| Compound | Space group | Functional | Remark | Enthalpy of mixing ΔH_mix from the C2/m end members SnGeSe4 and SnSiSe4 [meV atom⁻¹] |
|---|---|---|---|---|
| Sn2SiGeSe8 | P-1 | r²SCAN+rVV10 | doubtful: it includes the strain energy of another functional's geometry | -0.113 |